DFT results

According to PET-OMat-S (machine-learned potential), orthorhombic plutonium antimonide PuSb₂ (Cmce, orthorhombic) has a mean atomic volume of 27 Å³ per atom.
According to HSE06 hybrid DFT, trigonal cesium calcium indium bromide CsCaInBr₆ (P312, trigonal) has a computed energy band gap of 4.1 eV.
According to HSE06 hybrid DFT, tetragonal Mg₂Ac₄Ni₂O₁₁N (P4/mmm, tetragonal) (middle pair) (remark: doubtful: the cell's symmetry or starting geometry may have kept it from a lower structure) has a computed energy gap between occupied and unoccupied states of 0.339 eV.
At the MGGAC level, the trigonal indium telluride In₂Te (0001) surface (P3̄m1, trigonal) (22.1 Å film) shows a density of states N(E) averaged over approximately EF ± 0.2 eV of 0.304 states/eV per atom.
According to PET-OMat-S (machine-learned potential), neutral Pt on the Cu site (Pt(Cu)) (site 2 of 3) in rhombohedral PtCu₆ intermetallic (R3̄m, rhombohedral) (28-atom cell, Cu-rich) has a formation energy E_f of 0.3 eV.
Experimentally, bulk CaTaNO2 (perovskite, Pnma) has a band gap of 2.4 eV. According to HSE06 hybrid DFT, the tetragonal CaTaNO₂ (100) surface (I4/mcm, tetragonal) (5.4 Å film) has a computed Eg (direct) of 3.682 eV.
According to r2SCAN meta-GGA, monoclinic In₂AlPSb₂ (Pm, monoclinic) has a lowest photon energy hν with α ≥ 10 μm⁻¹ of 1.917 eV, an optical reflectance for 589 nm light of 39.05 %, a real refractive index (589 nm) of 4.168, an extinction coefficient k at 589 nm of 0.803, a real refractive index (193 nm) of 0.928 and an extinction coefficient k at 193 nm of 2.268.
According to LDA (VWN), rhombohedral Fe₂CoNi₂ intermetallic (R3̄m, rhombohedral) has a computed energy band gap of 0.0 eV.
According to r2SCAN-L, triclinic Cu₄Al₄Te₃SeS₄ (P1, triclinic) (remark: doubtful: it includes the strain energy of another functional's geometry) has a ΔH_mix relative to CuAlSeS (P4̄) and CuAlTeS (P4̄) of 3.722 meV per atom.
At the PET-OMAD-S (machine-learned potential) level, a (112̄0) slab of hexagonal LaHg₂ intermetallic (P6/mmm, hexagonal) (5.0 Å film) shows a γ_surf of 0.8 J/m².
According to HSE12, the rhombohedral titanium tungsten oxide Ti₆WO₁₂ (101̄1) surface (R3̄, rhombohedral) (11.3 Å film) has a max. atomic spin moment ms of 0.723 μB.
At the GFN1-xTB (tight binding) level, Ni substituting for Nb in 1T-NbSe2 (P-3m1) (1 in 9) (remark: doubtful: it relaxed to a cell whose proportions differ from the given one's by over 8%) shows a density of states N(E) averaged over approximately EF ± 0.4 eV of 0.951 states/eV per atom.
According to GGA-PBEsol, monoclinic Mn₂Pt₂Ni₇ intermetallic (C2/m, monoclinic) has a density of states N(E) averaged over approximately EF ± 0.4 eV of 1.349 states/eV per atom, a spin polarisation in the vicinity of the Fermi level of -8.78 % and a max. atomic spin moment ms of 3.094 μB.
According to r2SCAN meta-GGA, a (010) film of In5Ge (about 8 Å thick) has an electron work function of 3.9 eV.
At the DFT-LDA level, a neutral Cs monovacancy (V(Cs)) in orthorhombic cesium zinc sulfide Cs₂Zn₃S₄ (Ibam, orthorhombic) (36-atom cell, from the pure elements) (remark: doubtful: it includes the strain energy of another functional's geometry) shows a formation energy E_f of 3.5 eV.
According to PBEsol+SOC, a (100) slab of tetragonal Fe₂ZnAl intermetallic (I4̄m2, tetragonal) (3.6 Å film) has a density of states N(E) averaged over approximately EF ± 0.2 eV of 0.825 states/eV per atom, a max. atomic spin moment ms of 2.199 μB and a maximum absolute m_orb over all atomic sites of 0.060 μB.
According to vdW-DF-C09, a neutral Rh monovacancy (V(Rh)) in cubic RhNiZn₂ intermetallic (Fm3̄m, cubic) (32-atom cell, from the pure elements) (remark: doubtful: it includes the strain energy of another functional's geometry) has a formation energy E_f of 1.5 eV.
According to rVV10, a sheet of monoclinic titanium vanadium selenide Ti₂VSe₆ (C2/m, monoclinic) (2 layers) has a density of states N(E) averaged over approximately EF ± 0.2 eV of 0.517 states/eV per atom, a spin polarisation in the vicinity of the Fermi level of 64.38 % and a max. atomic spin moment ms of 1.117 μB.
According to OFR2, a neutral Al monovacancy (V(Al)) in hexagonal ordered Sc₁.₅Al₀.₅N (P6₃/mmc, hexagonal) (48-atom cell, from the pure elements) (remark: doubtful: it includes the strain energy of another functional's geometry) has a formation energy E_f of 2.2 eV.
At the rev-vdW-DF2 level, tetragonal scandium silver antimonide ScAg₂Sb (P4/mmm, tetragonal) shows a density of states N(E) averaged over approximately EF ± 0.4 eV of 0.319 states/eV per atom.
According to r2SCAN+D3(BJ), a sheet of monoclinic Mo₂S₂SeTe (Cm, monoclinic) (2 layers) (remark: doubtful) has an ionization potential of 5.8 eV.
According to GGA-PBEsol, the (001) surface of BaPdGa (P213) (10.2 Å film) has a density of states N(E) averaged over approximately EF ± 0.2 eV of 0.627 states/eV per atom.
According to TASK, TiPdGe (P-62m) has a density of states N(E) averaged over approximately EF ± 0.4 eV of 0.515 states/eV per atom.
At the HSE06 hybrid DFT level, the (10-10) surface of Pd6SnSb2 (P-62m) (6.4 Å film) shows an electron work function of 4.5 eV.